## HfSi3O8 (Immm)
PBE results
E_f: -2.64 eV atom⁻¹

## WP2 (Pa-3)
PBE results
E_f: 0.37 eV atom⁻¹

## TiNbO4 (Pca21)
PBEsol results
remark: doubtful: it includes the strain energy of another functional's geometry
E_f: -3.00 eV atom⁻¹

## ordered CuIn0.5Ga0.5O2 (P-3m1)
PBE results
E_f: -1.17 eV atom⁻¹

## V2PBr (Amm2)
vdW-DF results
remark: doubtful: it includes the strain energy of another functional's geometry
E_f: -0.52 eV atom⁻¹

## Ga3B3N5P (P3m1)
PET-OMat-S (machine-learned potential) results
remark: doubtful: it includes the strain energy of another functional's geometry
E_f: -0.36 eV atom⁻¹

## W3NbS8 (P-6m2)
LDA results
remark: doubtful: it includes the strain energy of another functional's geometry
E_f: -1.16 eV atom⁻¹

## PdCoSi4 (P4/mmm)
PBE results
E_f: -0.35 eV atom⁻¹

## Sr2ZrTiO6 (Fm-3m)
PBEsol results
E_f: -3.29 eV atom⁻¹

## CoNiSi4 (R-3m)
PBE results
remark: doubtful: it includes the strain energy of another functional's geometry
E_f: -0.43 eV atom⁻¹

## HfPtSe2Te2 (Pm)
PBE+D3(BJ) results
E_f: -0.65 eV atom⁻¹

## KLaZr2O6 (Fm-3m)
SevenNet-l3i5 (machine-learned potential) results
E_f: -3.03 eV atom⁻¹